Q: What does r²SCAN give for Li3CuF6 (space group Pna21)?
A: The depth of the opposite-spin VBM below the overall VBM is 0.33 eV and the opposite-spin CBM relative to the overall CBM is 6.28 eV.

Q: What does r²SCAN give for La2OS2 (space group P21/c)?
A: The bulk/shear modulus ratio is 2.24, the longitudinal acoustic velocity is 4.97 km s⁻¹, the shear sound velocity is 2.63 km s⁻¹, the v_m is 2.94 km s⁻¹, the Debye temp. is 308 K and the κ_L,min is 0.71 W m-1 K-1.

Task: estimate the r²SCAN result for YFe4In (space group F-43m).
Answer: g(E_F) 0.45 per eV per atom

Q: What does r2SCAN+rVV10 give for Ba3P (space group Cmcm)?
A: The magnetization M is 0.00 μ_B/atom.